Simulation summary

formula & symmetry & case & measured & method & remark & result \\
\hline
Ca2LuSbO6 & C2/m & - & - & PBE0 & - & computed Eg 6.20 eV \\
TiVPtS6 & #8 & under biaxial strain of -3% in the (010) plane & - & rev-vdW-DF2 & - & cell volume per atom 17.5 Å^3/atom \\
ordered SnS0.5Se0.5 & #160 & - & - & HISS+SOC & - & computed Eg 0.47 eV \\
Au2HgSnSSe3 & #8 & - & - & r2SCAN & - & hole effective mass mh* harmonically averaged over directions 0.489 mₑ \\
C5H5Cl3Ti & #11 & P = 1.5 GPa & - & HSE06+D3(BJ) & doubtful: the cell may not be fully relaxed & electron effective mass 3.73 mₑ \\
Sr2NiO4 & Fd-3m & - & - & SevenNet-l3i5 (machine-learned potential) & - & cell volume per atom 15.8 Å^3/atom \\
tetragonal barium tungstate & - & under biaxial strain of +2% in the (100) plane & - & M05 & - & computed smallest direct gap 7.585 eV \\
NaC12 & - & sheet & - & PBEsol & - & heat of formation -0.01 eV/atom \\
TiMn4Mo & #216 & - & - & PET-OMat-S (machine-learned potential) & - & heat of formation -0.17 eV/atom \\
SrGeH6 & Fm-3m & - & - & PBEsol & - & lowest optical phonon frequency at Γ (imaginary shown as negative) -220.1 cm⁻¹ \\
KSbI4 & C2/m & - & - & rev-vdW-DF2 & doubtful & electron effective mass 0.64 mₑ \\
CoCuO4 & #109 & P = 12 GPa & - & HSE06 & - & D(E) averaged from about 0.4 eV below to about 0.4 eV above EF 0.074 states/eV per atom; spin polarisation of the electronic states near the Fermi level 64.60 %; largest local magnetic moment (spin contribution) 0.897 μB \\
TiIrGa5 & #123 & - & - & LDA & doubtful: it includes the strain energy of another functional's geometry & heat of formation -0.40 eV/atom \\
RbAgSiBr6 & #149 & - & - & PBEsol & - & heat of formation -0.93 eV/atom \\
ordered Ta0.625Nb0.375N & #38 & - & - & TM & - & D(E) averaged from about 0.4 eV below to about 0.4 eV above EF 0.180 states/eV per atom \\
Ag2GaAsSe4 & #82 & - & - & PBE0-1/3 & - & computed smallest direct gap 2.828 eV; median optical transition energy 5.296 eV \\
Fe3Al2Ga & #164 & - & - & PBEsol & - & net magnetic moment μ 0.34 Bohr magnetons per atom \\
RuAgCu2 & #10 & under biaxial strain of +3.6% in the (001) plane, other dimensions fixed & - & PBEsol & - & D(E) averaged from about 0.2 eV below to about 0.2 eV above EF 0.547 states/eV per atom; avg. Fermi velocity vF 4.343 10⁵ m/s; energy relative to the unstrained structure 44.07 meV per atom; mean in-plane stress σ∥ (positive = tensile) 13.41 GPa \\
Ti2CrPt9 & #123 & - & - & MACE-MPA-0 (machine-learned potential) & - & lowest optical phonon frequency at Γ (imaginary shown as negative) 64.87 cm⁻¹ \\
Y3AlN & Pm-3m & - & - & HSE06 & doubtful: it includes the strain energy of another functional's geometry & heat of formation -1.06 eV/atom \\
TaTiNbW4Cr & #8 & - & - & LDA & - & computed Eg 0.00 eV \\
Al6Se5S & #156 & under biaxial strain of -3% in the (0001) plane & - & LDA & - & hole effective mass mh* harmonically averaged over directions 0.674 mₑ \\
La4SbS7 & P-4m2 & - & - & PBEsol & - & cell volume per atom 22.7 Å^3/atom \\
HfPd3 & #221 & - & - & PBEsol & - & D(E) averaged from about 0.2 eV below to about 0.2 eV above EF 0.236 states/eV per atom; avg. Fermi velocity vF 3.095 10⁵ m/s \\
CoPSe4 & C2/m & - & - & PBEsol+DMFT & - & long-time d-shell moment in the paramagnet (maximum over sites) 0.070 μB; largest instantaneous d-shell magnetic moment 1.331 μB \\
FeCoSi & Pnma & -1.2% biaxial strain in the (010) plane & - & PBEsol & doubtful: the cells may be in different spin or electronic states, so their differences needn't come from the stated change & net magnetic moment μ 0.21 Bohr magnetons per atom \\
Al3In3P2Bi3Sb & #25 & - & - & r2SCAN & - & heat of formation -0.16 eV/atom \\
Y3Tl & Pm-3m & -1.5% biaxial strain in the (111) plane & - & r2SCAN & - & D(E) averaged from about 0.2 eV below to about 0.2 eV above EF 1.450 states/eV per atom; avg. Fermi velocity vF 2.301 10⁵ m/s; energy relative to the unstrained structure 3.937 meV per atom; mean in-plane stress σ∥ (positive = tensile) -1.536 GPa \\
YSc4GaN6 & #156 & - & - & r2SCAN & - & cell volume per atom 11.6 Å^3/atom \\
LuF3 & P63/mmc & - & - & AM05+U & - & computed smallest direct gap 7.789 eV \\
guanajuatite (bismuth(III) selenide) & - & under uniaxial strain of +1.5% in the [010] direction & unstrained Bi2Se3 (R-3m): hole mass = 0.125 m_e & r2SCAN & - & hole effective mass mh* harmonically averaged over directions 0.549 mₑ; energy relative to the unstrained structure 1.208 meV per atom; applied uniaxial stress (σ > 0 for tension) 0.878 GPa \\
MgNiC2O6 & #148 & - & - & BLYP & - & net magnetic moment μ 0.20 Bohr magnetons per atom \\